Computed values

At the MS-PBEl level, Y4Hf3ZrBi4 [C2/m] shows a density of states within about 0.4 eV of the Fermi energy of 0.928 states/eV per atom.
According to PBEsol+D3, Mg2AgHg3 [R-3m] has a density of states within about 0.4 eV of the Fermi energy of 0.319 states/eV per atom.
According to DFT (LDA), rhombohedral Fe3Zn [R-3m] has a density of states within about 0.4 eV of the Fermi energy of 1.027 states/eV per atom, a spin polarization around the Fermi energy of -8.70 % and a highest spin moment of any atom of 2.284 Bohr magnetons.
At the r2SCAN+rVV10 level, tetragonal Y6Co4NiPd [I4/mmm] shows a density of states within about 0.4 eV of the Fermi energy of 0.457 states/eV per atom, a spin polarization around the Fermi energy of 21.02 % and a highest spin moment of any atom of 1.360 Bohr magnetons.
At the DFT-r2SCAN level, trigonal YLu2Cd3 [P-3m1] shows a density of states within about 0.4 eV of the Fermi energy of 0.683 states/eV per atom and a mixing enthalpy with respect to Pm-3m YCd and Pm-3m LuCd of -0.337 meV/atom.
At the rev-vdW-DF2 level, orthorhombic CuPt [Pmma] shows a density of states within about 0.4 eV of the Fermi energy of 1.026 states/eV per atom.
At the DFT-r2SCAN level, tetragonal MoNi3Al2 [P4/mmm] shows a density of states within about 0.4 eV of the Fermi energy of 0.655 states/eV per atom.
According to DFT-PBEsol, orthorhombic SnCSi6 [Pmm2] has a density of states within about 0.4 eV of the Fermi energy of 0.155 states/eV per atom, a maximum zone-centre phonon frequency ω_max of the modelled cell of 647.1 1/cm and a mixing enthalpy with respect to Pmmn SnSi3 and Pmmn CSi3 of 120.6 meV/atom.
At the DFT-r2SCAN level, monoclinic Nb6Pt3CuNi2 [C2/m] shows a density of states within about 0.4 eV of the Fermi energy of 0.658 states/eV per atom, a maximum zone-centre phonon frequency ω_max of the modelled cell of 266.8 1/cm and a mixing enthalpy with respect to P4/mmm Nb2PtNi and P4/mmm Nb2PtCu of -1.707 meV/atom.
At the vdW-DF3-opt2 level, monoclinic GaZrN2 [C2/m] shows a density of states within about 0.4 eV of the Fermi energy of 0.254 states/eV per atom.
At the DFT-HSE06 level, rhombohedral Pt3O8 [R-3] shows a density of states within about 0.4 eV of the Fermi energy of 0.338 states/eV per atom.
According to BLYP, triclinic Sc4Ir [P-1] has a density of states within about 0.4 eV of the Fermi energy of 1.161 states/eV per atom.
According to WC, cubic HfCu4Zn [F-43m] has a density of states within about 0.4 eV of the Fermi energy of 0.280 states/eV per atom.
At the DFT-r2SCAN level, HgBiSb [P3m1] shows a density of states within about 0.4 eV of the Fermi energy of 0.283 states/eV per atom, a maximum zone-centre phonon frequency ω_max of the modelled cell of 132.3 1/cm and a mixing enthalpy with respect to P-3m1 HgSb2 and P-3m1 HgBi2 of -0.990 meV/atom.
According to DFT-PBEsol, monoclinic Ta3NbPd8 [C2/m] has a density of states within about 0.4 eV of the Fermi energy of 0.601 states/eV per atom, a G_Hill of 87.53 GPa, a VRH-averaged elastic modulus E of 233.0 GPa, a maximum zone-centre phonon frequency ω_max of the modelled cell of 216.8 1/cm, a mixing enthalpy with respect to Immm TaPd2 and Immm NbPd2 of -0.016 meV/atom and a ν (Hill average) of 0.331.
At the DFT-HSE06 level, orthorhombic La4Pt4SbP3 [Imm2] shows a density of states within about 0.4 eV of the Fermi energy of 0.294 states/eV per atom.